formula; symmetry; method; electron effective mass [m_e]
TlSb2O4Br; P4/mmm; DFT-LDA; 0.24
RuMg2H6; No. 225; DFT (PBEsol); 0.71
In5As4Sb; No. 119; HISS+SOC; 0.03
Al2In2AsSb3; No. 115; DFT (PBEsol); 0.03
Mg2CdZnO4; P-4m2; optPBE-vdW; 0.26
Ba3S2Se; No. 164; DFT (PBEsol); 0.42
AgAuAl2O4; P-6m2; DFT-LDA; 0.54
CsNbO3; R3m; r2SCAN+D3(BJ); 1.62